Q: What does LDA give for a two-dimensional crystal of TaHfSe4 (C2/m, monoclinic) (2 layers)?
A: The near-Fermi-level density of states (DOS, window half-width ≈ 0.2 eV) is 0.393 states/eV per atom.

Task: estimate the LDA result for a (100) film of AlCu (about 9 Å thick).
Answer: near-Fermi-level density of states (DOS, window half-width ≈ 0.2 eV) 0.356 states/eV per atom

Task: estimate the optB88-vdW result for a (100)-oriented surface of Pd2SrAs2 (I4/mmm, tetragonal) (8.7 Å film).
Answer: near-Fermi-level density of states (DOS, window half-width ≈ 0.2 eV) 0.431 states/eV per atom

Q: What does WC give for Ti2SiGe (C2/m, monoclinic)?
A: The near-Fermi-level density of states (DOS, window half-width ≈ 0.2 eV) is 0.537 states/eV per atom.